{"compound": "scheelite-type ZnSrF4", "method": "r2SCAN", "mean Bader basin volume (Sr) [Å³]": 15.9, "mean Bader basin volume (Zn) [Å³]": 10.2, "mean Bader basin volume (F) [Å³]": 15.0}
{"compound": "IrZr6As2", "space_group": "P-62m, No. 189", "method": "r2SCAN", "wavelength (dip in reflectance) [nm]": 400, "reflectance (dip in reflectance) [%]": 42}
{"compound": "Ba3MgPa2O9", "space_group": "P-3m1", "method": "r2SCAN", "energy above hull [meV/atom]": 11, "cohesive energy [eV/atom]": 6.56, "density [g/cm³]": 7.20, "formation energy with spin-orbit coupling [eV/atom]": -3.500}
{"compound": "Sn3RuLa", "space_group": "I4mm, No. 107", "method": "r2SCAN", "electrons per atom (filled shells, Sn 5s)": 1.4, "band centre from the Fermi level (filled shells, Sn 5s) [eV]": -7.41, "electrons per atom (filled shells, Sn 5p)": 2.5, "band centre from the Fermi level (filled shells, Sn 5p) [eV]": -2.89}
{"compound": "AlZnAuTi", "space_group": "Pmmm, No. 47", "method": "r2SCAN", "interband ε2 (0.5 eV)": 57, "interband ε2 (0.75 eV)": 50, "interband ε2 (1 eV)": 36, "interband ε2 (1.25 eV)": 28, "interband ε2 (1.5 eV)": 23, "interband ε2 (2 eV)": 15}
{"compound": "Nb3IrS6", "space_group": "P6322, No. 182", "method": "r2SCAN", "elastic constant (C11) [GPa]": 226, "elastic constant (C12) [GPa]": 70.6, "elastic constant (C13) [GPa]": 62.1, "elastic constant (C33) [GPa]": 200, "elastic constant (C44) [GPa]": 87.3}
{"compound": "CsZn2BO3Cl2", "space_group": "R32, No. 155", "method": "r2SCAN", "quadrupole coupling size (Zn) [MHz]": 3.35, "highest NQR line (Zn) [MHz]": 1.01, "field gradient Vzz (B) [×10²¹ V/m²]": 2.54, "field gradient's asymmetry (B)": 0.00, "quadrupole coupling size (B) [MHz]": 2.50, "highest NQR line (B) [MHz]": 1.25}
{"compound": "MoTaB4", "space_group": "Immm, No. 71", "method": "r2SCAN", "theoretical band gap [eV]": 0.00}
{"compound": "Y2EuSi3O10", "space_group": "P-1, No. 2", "method": "r2SCAN", "nearest neighbours (Si–O) [Å]": 1.60, "nearest neighbours (Y–O) [Å]": 2.18, "nearest neighbours (Eu–O) [Å]": 2.49}
{"compound": "IrK4O5", "space_group": "I4, No. 79", "method": "r2SCAN", "field gradient Vzz (K) [×10²¹ V/m²]": -3.01, "field gradient's asymmetry (K)": 0.89, "quadrupole coupling size (K) [MHz]": 4.39, "highest NQR line (K) [MHz]": 2.47}
{"compound": "ZnLaSbO", "space_group": "R-3m, No. 166", "method": "HSE06", "theoretical least direct gap [eV]": 0.96, "theoretical band gap with spin-orbit coupling [eV]": 0.64, "theoretical least direct gap with spin-orbit coupling [eV]": 0.73}
{"compound": "Y2HfPt3Si4", "space_group": "P-4m2", "method": "r2SCAN", "unscreened plasma energy of free electrons [eV]": 3.37, "least unscreened plasma energy over polarisations [eV]": 1.44, "lowest plasmon [eV]": 17.73, "sunlight absorbed by an opaque piece [%]": 47, "daylight through a 10 nm film [%]": 26, "width of hyperbolic range [eV]": 0.00}
{"compound": "Cu5Sr2F14", "space_group": "C2/c, No. 15", "method": "r2SCAN", "theoretical least direct gap [eV]": 1.25}
{"compound": "FeLaCaO4", "space_group": "C2221, No. 20", "method": "r²SCAN+U", "quadrupole coupling size (La) [MHz]": 92.2, "highest NQR line (La) [MHz]": 19.4, "field gradient Vzz (Fe) [×10²¹ V/m²]": 6.62, "field gradient's asymmetry (Fe)": 0.03}
{"compound": "SnZn2Rh5La2", "space_group": "P4/mbm, No. 127", "method": "r2SCAN", "electrons per atom (filled shells, Zn 3d)": 9.9, "band centre from the Fermi level (filled shells, Zn 3d) [eV]": -7.30, "electrons per atom (filled shells, Sn 5s)": 1.3, "band centre from the Fermi level (filled shells, Sn 5s) [eV]": -7.88, "electrons per atom (filled shells, Sn 5p)": 2.7, "band centre from the Fermi level (filled shells, Sn 5p) [eV]": -3.10}
{"compound": "SnBaLi2Te4", "space_group": "I-42m, No. 121", "method": "r²SCAN+rVV10", "theoretical least direct gap [eV]": 0.81, "theoretical band gap with spin-orbit coupling [eV]": 0.81}